{"formula": "bilayer of MoSSe (S-Mo-Se from the bottom) in AbA BcB stacking", "case": "stacking order: bottom → top, anions: uppercase", "xc": "r²SCAN+rVV10", "interlayer separation measured between the facing planes of atoms [Å]": 3.159, "interlayer shear mode (SM) frequency for rigid layers [cm⁻¹]": 19.4, "interlayer breathing mode frequency in the rigid-layer approximation [cm⁻¹]": 31.9}
{"formula": "monoclinic hafnium oxide", "case": "Ti_Hf center, charge -1, spin 1/2, about C1 symmetry, nucleus: O with 3 Hf at 2.11 to 2.21 Å and 1 Ti at 2.19 Å, 2.19 Å from the atom with the most spin", "xc": "HSE", "oxygen-17 hyperfine interaction tensor eigenvalue closest to zero [MHz]": -2.40, "¹⁷O A-tensor eigenvalue of intermediate magnitude [MHz]": 3.12, "principal component of A(¹⁷O) with the largest absolute value [MHz]": 4.02, "core-polarisation term of the isotropic ¹⁷O HFCC [MHz]": 0.35}
{"formula": "amorphous Al₂O₃ surface with an OH density of 7.2 nm⁻²", "case": "WCl5 adsorbed on a full inhibitor layer of aniline (bound by aniline + OH* → C6H6N* + H2O; 4.5 per nm²), less one molecule per cell,, lateral cell area: 1.11 nm²", "xc": "r²SCAN+rVV10", "remark": "not checked against measurements; one patch of a glass that a learned potential made; the slab has a lower form", "energy of molecular adsorption, with negative values meaning bound [eV]": -0.68}
{"formula": "vapor-phase conversion of NiCl₂ into NiH(NH₂)Cl₂ via NH₃ oxidative addition", "xc": "ωB97M-V//ωB97X-D3(BJ) (ωB97X-V for some structures)", "remark": "this method missed its lab check on transition metals' reaction enthalpies; spin-contaminated; a species has a lower, rearranged form", "reaction enthalpy ΔHr (298 K) [kJ mol⁻¹]": 213.6, "reaction free energy ΔG at 100 °C and 1 bar [kJ mol⁻¹]": 261.7, "reaction free energy ΔG at 200 °C and 1 bar [kJ mol⁻¹]": 273.9, "reaction free energy ΔG at 300 °C and 1 bar [kJ mol⁻¹]": 285.6, "reaction free energy ΔG at 400 °C and 1 bar [kJ mol⁻¹]": 297.0}
{"formula": "tetragonal molybdenum disilicide", "sg": "No. 139", "case": "Ag_Mo center", "xc": "GGA-PBEsol", "remark": "not checked against measurements", "formation energy relative to the most stable Ag site in the extreme Mo-rich limit, where a native defect has zero formation energy [eV]": 4.93, "formation energy relative to the most stable Ag site in the extreme Si-rich limit, where a native defect has zero formation energy [eV]": 0.00, "defect formation energy relative to the lowest-energy Ag site, with chemical potentials halfway between their extremes [eV]": 0.61}
{"formula": "bare (1̄11) surface of monoclinic ZrO₂", "case": "surface Zr atom (bonded to 6 O, and to Cl of the adsorbate; 1.3 Å below the adsorbate-free surface's top heavy atom; one of 4 alike) beside reacted Si2Cl6 (split into Cl4Si2 (on O and Zr) and 2 × Cl (on Zr)), adsorbate coverage of 0.75 per nm²", "xc": "r²SCAN ΔSCF on r²SCAN+rVV10 geometries", "remark": "its lab check passed, but had no case like this; other products may be lower; less sure for a transition metal in a compound", "Zr 3d5/2 CLS relative to the substrate component [eV]": -0.01, "initial-state contribution to the Zr 3d5/2 core-level shift relative to the substrate peak [eV]": -0.01, "relaxation contribution to the Zr 3d5/2 chemical shift with respect to the substrate peak [eV]": 0.00}
{"formula": "gaseous SeO3", "case": "name: selenium trioxide", "xc": "ωB97M-V//ωB97X-D3(BJ)", "remark": "not checked against measurements", "adiabatic ionisation energy [eV]": 12.50, "EA_vert [eV]": 1.57, "anion vertical electron detachment energy (VEDE) [eV]": 4.31}
{"formula": "SiClF₂ adsorbate on the Co/Si-terminated CoSi(100) facet", "xc": "RPBE//rev-vdW-DF2", "remark": "the same calculation in rev-vdW-DF2 missed its lab check", "formation energy referenced to gas-phase HF, SiH₄, HCl and H₂ [eV]": -3.55}
{"formula": "4H-SiC", "sg": "P63mc", "case": "Fe on Si's site, 4H polytype, charge 0, spin 2, on the hexagonal site of Si, about Cs symmetry, nucleus: C with 3 Si at 1.85 to 1.86 Å and 1 Fe at 1.98 Å, 1.98 Å from the atom with the most spin", "xc": "r²SCAN on HSE06 geometries", "Voronoi spin population of the atom [electrons]": 0.174}
{"formula": "InGaZnO₄ (amorphous, quench rate = 270 K/ps)", "case": "11 O atoms (those within 4 Å of the defect) at an O vacancy (charge +2; the missing O was bonded to 1 In, 1 Ga and 1 Zn; nearest metals Zn at 2.0 Å, In at 2.3 Å, Ga at 2.5 Å, Zn at 3.1 Å and In at 3.3 Å)", "xc": "r²SCAN", "remark": "not checked against measurements; a learned potential made the glass; without the cell's charged background, about 0.2 eV higher per unit of positive charge", "mean initial-state O 1s core-level shift (CLS) in binding energy vs. the same atoms without the defect [eV]": 0.23}
{"formula": "electron-impact cracking of CFBr₂I gas to CFBr₂⁺ + I + 2e⁻", "xc": "r²SCAN-D4//ωB97X-D3(BJ)", "thermodynamic energy threshold E_thr at 0 K [eV]": 9.72}
{"formula": "Ru atom dissolved interstitially in amorphous MgSiO₃", "case": "charge state q = 0, lowest-energy site per supercell, averaged over supercells", "xc": "DD-PBE0 on r²SCAN geometries", "remark": "not checked against measurements; a learned potential made the glass; the glass settled further in some cells", "solution energy relative to an isolated Ru atom [eV]": -1.14}
{"formula": "gas-phase dissociation Mn(EtCp) → Mn + EtCp", "xc": "ωB97M-V//ωB97X-D3(BJ)", "remark": "not checked against measurements; unsure, as CCSD(T) disagrees", "bond dissociation energy (BDE) at 0 K [eV]": 2.09}
{"formula": "the gas-phase dissociation Hacnac → CH3NHC(CH)CH3 + CH3CO", "case": "parent molecule: 4-methylamino-3-penten-2-one", "xc": "ωB97M-V//ωB97X-D3(BJ)", "remark": "not checked against measurements", "bond dissociation energy (BDE) at 0 K [eV]": 4.62}
{"formula": "gaseous FeBr(CO)4", "case": "name: bromotetracarbonyliron", "xc": "PBE0-D3(BJ)//ωB97X-D3(BJ)", "remark": "not checked against measurements; the double hybrid and the other functionals disagree", "EA_vert [eV]": 1.78, "AEA [eV]": 2.53, "anion vertical electron detachment energy (VEDE) [eV]": 3.38}
{"formula": "gaseous GeH3(tBu)", "case": "name: (tert-butyl)germane", "xc": "ωB97X-D3(BJ)", "energy of zero-point vibrations [eV]": 3.959}